First-principles data

When TiN-gated stack of 1.9-nm-thick HfO2 on 0.7-nm-thick SiO2 whose oxygen layer contains 3 N and whose contact plane contains 2 Al and 2 Ga is calculated with r2SCAN, the threshold voltage is 0.382 V, the channel charge is 4.58 10¹²/cm² and the effective work function is 4.59 eV.
We ran PBE on TiC on 2.1 nm HfO2 and 0.5 nm SiO2, cap plane with 1 Al, oxygen plane with 3 vacant, contact plane with 4 vacant, second plane with 2 N and 2 O and found that its threshold voltage is 0.0664 V, its log10 of the gate leakage is -3.01 A/cm², its channel charge is 11.3 10¹²/cm², its effective work function is 4.27 eV and its work of separation is 9.62 J/m².